Simulation summary

CBr2OS in P21/c
functional: HSE06+D3(BJ)
min. optical phonon freq. at Γ (imag. as negative): 29.43 cm-1

Zn4Ag4Bi3Sb in I4mm
functional: PET-OMAD-S (machine-learned potential)
min. optical phonon freq. at Γ (imag. as negative): 33.00 cm-1

IrCu in I4_1/amd
functional: hybrid DFT (HSE06)
min. optical phonon freq. at Γ (imag. as negative): 106.3 cm-1

Ba3Sr3Pb2SiGe3 in C2
functional: DFT-PBEsol
min. optical phonon freq. at Γ (imag. as negative): 45.82 cm-1

Na2ZnBr2I2 in P1
functional: hybrid DFT (HSE06)
min. optical phonon freq. at Γ (imag. as negative): 30.22 cm-1

Cs2MgSnS4 in I-42m
functional: DFT-PBEsol
min. optical phonon freq. at Γ (imag. as negative): 44.75 cm-1
average high-frequency dielectric constant: 4.500
long-wavelength refractive index n_∞ averaged over polarisation directions: 2.121
birefringence n_∥ − n_⊥ relative to the optic axis: 0.140

KNaLiNiO2 in I-4m2
functional: DFT-PBEsol
min. optical phonon freq. at Γ (imag. as negative): -109.2 cm-1

Ru2Co3Ga in Cmmm
functional: PET-OMat-S (machine-learned potential)
min. optical phonon freq. at Γ (imag. as negative): -28.96 cm-1

BaGa2Se2Te2 in Cccm
functional: DFT (r2SCAN)
min. optical phonon freq. at Γ (imag. as negative): 29.10 cm-1
average high-frequency dielectric constant: 6.265
long-wavelength refractive index n_∞ averaged over polarisation directions: 2.503

Ru3Mo4 in I4/mmm
functional: DFT-PBEsol
min. optical phonon freq. at Γ (imag. as negative): 40.62 cm-1

NbMo in R-3m
functional: PET-OMAD-S (machine-learned potential)
min. optical phonon freq. at Γ (imag. as negative): 182.6 cm-1

Gd3Co2Zn in P4/mmm
functional: PET-OMat-S (machine-learned potential)
min. optical phonon freq. at Γ (imag. as negative): 43.40 cm-1

SrPbSSe in R3m
functional: MACE-MPA-0 (machine-learned potential)
min. optical phonon freq. at Γ (imag. as negative): 45.91 cm-1

LiTiRhGe in F-43m
functional: DFT (r2SCAN)
min. optical phonon freq. at Γ (imag. as negative): 194.8 cm-1

Nb2Os3Co in R-3m
functional: MACE-MPA-0 (machine-learned potential)
min. optical phonon freq. at Γ (imag. as negative): -67.33 cm-1

MgAs2O6 in P-31m
functional: DFT-PBEsol
min. optical phonon freq. at Γ (imag. as negative): 190.7 cm-1
average high-frequency dielectric constant: 3.730
long-wavelength refractive index n_∞ averaged over polarisation directions: 1.931
birefringence n_∥ − n_⊥ relative to the optic axis: -0.229